DFT results

- BaO6BrCl (space group Cc, #9), (010) in-plane biaxial strain of +1.6%: PBE+D3 (remark: doubtful) hole mass (harmonic mean over directions) 6.223 m_e
- TaNbN2 (space group C2): LDA (remark: doubtful) hole mass (harmonic mean over directions) 0.222 m_e
- PbFe2ZrO6 (space group R3): GGA-PBE (remark: doubtful) hole mass (harmonic mean over directions) 1.789 m_e
- ScPb2TaO6 (space group Pmm2, #25): optB88-vdW (remark: doubtful) hole mass (harmonic mean over directions) 0.550 m_e